| Crystal | Symmetry | Functional | Remark | Result |
|---|---|---|---|---|
| LiVSi2O6 clinopyroxene | C2/c, No. 15 | r2SCAN+U | - | O2 release energy 8.09 eV per molecule; mass loss as O2 in the first decomposition step 3.8 % |
| PX-phase PbTiO3 | - | r2SCAN+U | the crystal is unstable | O2 release energy 5.53 eV per molecule |
| Na4NpO5 | I4/m, No. 87 | r2SCAN+U | - | O2 release energy 6.63 eV per molecule; mass loss as O2 in the first decomposition step 2.0 % |
| LiTi2V3O8 | R-3m, No. 166 | r2SCAN+U | the crystal is unstable | O2 release energy 6.14 eV per molecule |
| pyrophanite (MnTiO3) | R-3, No. 148 | r2SCAN+U | - | O2 release energy 8.41 eV per molecule; mass loss as O2 in the first decomposition step 10.6 % |
| Ni2GaO4 | Fd-3m | r²SCAN | the crystal is unstable | O2 release energy 1.03 eV per molecule |
| cupromolybdite (Cu3Mo2O9) | - | r²SCAN | the crystal is unstable | O2 release energy 2.81 eV per molecule |
| NiSnO3 | R-3, No. 148 | r2SCAN+U | the crystal is unstable | O2 release energy 4.41 eV per molecule |
| Pb5Zr2Ti3O15 | Pmm2, No. 25 | r2SCAN+U | the crystal is unstable | O2 release energy 4.62 eV per molecule |
| FeTi2O5 | Cmcm, No. 63 | r2SCAN+U | - | O2 release energy 6.09 eV per molecule; mass loss as O2 in the first decomposition step 6.9 % |
| NiSnTeO6 | P-31c, No. 163 | r2SCAN+U | the crystal is unstable | O2 release energy 1.92 eV per molecule |
| Rb2Ti4O9 | C2/m, No. 12 | r2SCAN+U | - | O2 release energy 9.00 eV per molecule; mass loss as O2 in the first decomposition step 2.4 % |